First-principles data

We ran r2SCAN+SOC on Zr substituting for Ti in Ti3Zn3N in Fd-3m (1 in 12) and found that its electronic density of states near the Fermi level (within about 0.4 eV) is 0.685 states/eV per atom.
We ran MS0 on Ni_Si in TiSi2 in P3_212 (1 of 18 replaced) and found that its electronic density of states near the Fermi level (within about 0.4 eV) is 0.517 states/eV per atom.
We ran PET-OMAD-S (machine-learned potential) on the (100) face of Al3AsSb2 in I-4m2 (6.4 Å thick) and found that its E_surf is 0.7 J/m^2.
We ran HSE06 on the (001) surface of TiTaGe in I4/mmm (21.2 Å film) (remark: doubtful: it includes the strain energy of another functional's geometry) and found that its E_surf is 1.6 J/m^2.
We ran PET-OMAD-S (machine-learned potential) on B_S (next to 1 Ca and 3 Mo) in Chevrel phase CaMo6S8 (1 of 16 replaced) and found that its energy of substitution is 4.4 eV.
When Mn_i (q = 0) in Mn4FeGe3 in P-31m (calculated in a cell of 32 atoms) is calculated with r²SCAN (remark: doubtful: the result may have an error that comes from the set-up or the analysis), the maximum change in position of a host atom is 1.683 Å.
We ran HSE06+D3 on a free-standing 2D crystal of As2S2Se in P2_1/c (2 monolayers) and found that its effective mass of electrons is 0.96 m_e.
We ran HSE06 on the (100) face of Mg4PdAl in I422 (13.4 Å thick) and found that its vacuum work function is 3.5 eV.
When ZrNi2Si2 in I4/mmm is calculated with LDA, the electronic density of states near the Fermi level (within about 0.4 eV) is 0.607 states/eV per atom.
When the (010) face of Hf4Zr2CN5 in C2/m (9.6 Å thick) is calculated with HSE06 (remark: doubtful: it includes the strain energy of another functional's geometry), the E_surf is 2.9 J/m^2.
We ran HISS+SOC on the (100) face of SrZnBiSb in I4/mmm (6.7 Å thick) and found that its calculated band-gap energy is 0.0 eV.
We ran PBEsol on ordered Zn0.5Cd0.5Se2 in P2_1/c and found that its heat of formation is -0.3 eV per atom.
When the (11-20) face of KLi2AsBr6 in R-3 (10.0 Å thick) is calculated with r²SCAN, the ionisation energy is 6.9 eV.
When ordered MoS1.5Te0.25Se0.25 in P1 is calculated with optB88-vdW, the harmonic mean of the directional hole effective masses is 0.955 m_e.
When the (100) face of Pb2AuI7 in P-1 (17.3 Å thick) is calculated with PET-OMAD-S (machine-learned potential), the E_surf is 0.1 J/m^2.
When BaMoO4 in C2/c is calculated with r²SCAN, the strong optical absorption onset E_onset at 10 μm⁻¹ is 4.665 eV, the reflectance at 589 nm is 12.41 %, the 589 nm refractive index is 2.088, the extinction coefficient at 589 nm is 0.000, the 193 nm refractive index is 2.109 and the extinction coefficient at 193 nm is 0.366.